{"formula": "SbN2Se2", "sg": "C2/m, monoclinic", "xc": "r²SCAN+rVV10", "nearest-neighbour N–N distance [angstrom]": 1.09, "minimum antimony–selenium bond distance d_min [angstrom]": 2.77}
{"formula": "FeZn3", "sg": "Pm-3m, cubic", "xc": "r²SCAN", "minimum iron–zinc bond distance d_min [angstrom]": 2.64}
{"formula": "AgS3Br", "sg": "P-1", "xc": "r²SCAN+rVV10", "nearest-neighbour S–S distance [angstrom]": 2.06, "minimum silver–bromine bond distance d_min [angstrom]": 2.74}
{"formula": "Ba2Ag4BiAs3", "sg": "P-4m2", "xc": "r²SCAN+rVV10", "minimum silver–arsenic bond distance d_min [angstrom]": 2.57, "minimum silver–bismuth bond distance d_min [angstrom]": 2.85, "minimum barium–arsenic bond distance d_min [angstrom]": 3.47}
{"formula": "Hg2MnF8", "sg": "C2/m, monoclinic", "xc": "r²SCAN+U", "minimum manganese–fluorine bond distance d_min [angstrom]": 1.79, "minimum mercury–fluorine bond distance d_min [angstrom]": 2.24}
{"formula": "C9H10N6O9Zn", "sg": "P-1, triclinic", "xc": "r²SCAN+rVV10", "minimum oxygen–hydrogen bond distance d_min [angstrom]": 0.97, "minimum carbon–hydrogen bond distance d_min [angstrom]": 1.08, "minimum carbon–oxygen bond distance d_min [angstrom]": 1.23, "minimum oxygen–nitrogen bond distance d_min [angstrom]": 1.23, "nearest-neighbour N–N distance [angstrom]": 1.30, "minimum carbon–nitrogen bond distance d_min [angstrom]": 1.33}
{"formula": "SrCeAg2F8", "sg": "Pmmm", "xc": "r²SCAN", "minimum cerium–fluorine bond distance d_min [angstrom]": 2.22, "minimum silver–fluorine bond distance d_min [angstrom]": 2.39, "minimum strontium–fluorine bond distance d_min [angstrom]": 2.44}
{"formula": "MoO(HSO4)(SO4)", "sg": "P21/c, monoclinic", "xc": "r²SCAN+U+rVV10", "minimum hydrogen–oxygen bond distance d_min [angstrom]": 1.02, "minimum sulfur–oxygen bond distance d_min [angstrom]": 1.42, "minimum molybdenum–oxygen bond distance d_min [angstrom]": 1.64}
{"formula": "CsTlFe2Br8", "sg": "P-1, triclinic", "xc": "r²SCAN+U+rVV10", "minimum iron–bromine bond distance d_min [angstrom]": 2.34, "minimum thallium–bromine bond distance d_min [angstrom]": 3.27, "minimum cesium–bromine bond distance d_min [angstrom]": 3.55}
{"formula": "Ag3Ni3PdO8", "sg": "C2/m, monoclinic", "xc": "r²SCAN+U", "minimum nickel–oxygen bond distance d_min [angstrom]": 1.92, "minimum palladium–oxygen bond distance d_min [angstrom]": 1.99, "minimum silver–oxygen bond distance d_min [angstrom]": 2.05}
{"formula": "Cs3Ac2NpSe6", "sg": "C2/m, monoclinic", "xc": "r²SCAN+rVV10", "minimum neptunium–selenium bond distance d_min [angstrom]": 2.99, "minimum actinium–selenium bond distance d_min [angstrom]": 3.12, "minimum cesium–selenium bond distance d_min [angstrom]": 3.60}
{"formula": "Fe2VSe4", "sg": "C2/m", "xc": "r²SCAN+rVV10", "minimum iron–selenium bond distance d_min [angstrom]": 2.45, "minimum vanadium–selenium bond distance d_min [angstrom]": 2.57}
{"formula": "Sr8Sb5S", "sg": "I-4, tetragonal", "xc": "r²SCAN+rVV10", "minimum strontium–sulfur bond distance d_min [angstrom]": 3.12, "minimum strontium–antimony bond distance d_min [angstrom]": 3.27}
{"formula": "K3LiPd2O6", "sg": "C2/m", "xc": "r²SCAN", "minimum palladium–oxygen bond distance d_min [angstrom]": 2.04, "minimum lithium–oxygen bond distance d_min [angstrom]": 2.14, "minimum potassium–oxygen bond distance d_min [angstrom]": 2.58}
{"formula": "Ag5AuZn6", "sg": "Cmmm, orthorhombic", "xc": "r²SCAN", "minimum silver–zinc bond distance d_min [angstrom]": 2.70, "minimum gold–zinc bond distance d_min [angstrom]": 2.70}
{"formula": "Rb3CeSc2Se6", "sg": "C2/m, monoclinic", "xc": "r²SCAN+rVV10", "minimum scandium–selenium bond distance d_min [angstrom]": 2.76, "minimum cerium–selenium bond distance d_min [angstrom]": 2.95, "minimum rubidium–selenium bond distance d_min [angstrom]": 3.30}